When SbBO3 in Pc is calculated with rev-vdW-DF2, the heat of formation is -1.87 eV/atom. We ran r²SCAN on Nb2Sb3O8(BO3) in P-1 and found that its heat of formation is -2.15 eV/atom. When W2Te3O15 in R-3c is calculated with r²SCAN, the heat of formation is -1.47 eV/atom. When LiMgIrGe in F-43m is calculated with GGA-PBEsol, the heat of formation is -0.41 eV/atom. We ran r²SCAN on Ac2TiO5 in Pnma and found that its heat of formation is -3.64 eV/atom. When HfIrSn4 in P4/nbm is calculated with r²SCAN, the heat of formation is -0.17 eV/atom. We ran r²SCAN on BaCa2Au5 in Cmmm and found that its heat of formation is -0.76 eV/atom. We ran r²SCAN on EuHfZr2N4 in R3m and found that its heat of formation is -1.84 eV/atom. When PrRuC2 in Amm2 is calculated with r²SCAN, the heat of formation is -0.21 eV/atom. When RaNi2Ge in P63/mmc is calculated with r²SCAN, the heat of formation is -0.28 eV/atom. We ran r2SCAN+D4 on YBi2O3Cl3 in P21/m and found that its heat of formation is -2.16 eV/atom. We ran r²SCAN on Fe3SiH in Pm-3m and found that its heat of formation is -0.07 eV/atom.